We ran HSE06 on Cl on O's site in amorphous Ga-Zn oxide (Ga:Zn = 1:5) (at an O site originally bonded to Ga at 1.84 Å, Zn at 1.96 Å, Zn at 2.06 Å, Zn at 2.15 Å) (remark: a learned potential made the glass; not checked against measurements; one site in one model) and found that its Fermi level, counted upwards from the conduction band minimum, at which the ion takes two electrons and parts into a neutral O vacancy and a distant ion (charge +1) is -0.18 eV. We ran r²SCAN on F on O's site in amorphous InGaZnO4 of low density (4.75 g/cm³) (at an O site originally bonded to In at 2.11 Å, In at 2.14 Å, In at 2.26 Å) (remark: a learned potential made the glass; not checked against measurements; one site in one model) and found that its Fermi level, counted upwards from the conduction band minimum, at which the ion takes two electrons and parts into a neutral O vacancy and a distant ion (charge +1) is 0.43 eV.